Computed values

hexagonal SrPd2Ag3 (P6/mmm, No. 191); r2SCAN meta-GGA; volume: 20.2 Å3/atom
Mg2TeSe (R3m); HSEsol; volume: 29.3 Å3/atom
orthorhombic BaLa3Te4 (Cmmm, No. 65); r²SCAN+rVV10; volume: 35.6 Å3/atom
rhombohedral Sr6CaZr(BO3)6 (R-3, No. 148); HSE06 hybrid DFT; volume: 13.1 Å3/atom
Co2TiSi (Fm-3m); r2SCAN meta-GGA; volume: 11.7 Å3/atom
monoclinic LiLa3Ti2O9 (P21/c, No. 14); r²SCANh; volume: 12.1 Å3/atom
tetragonal HfTaN (P4/nmm, No. 129); r2SCAN meta-GGA; volume: 14.0 Å3/atom
hexagonal Fe6SiB2 (P-62m, No. 189); r2SCAN meta-GGA; volume: 10.2 Å3/atom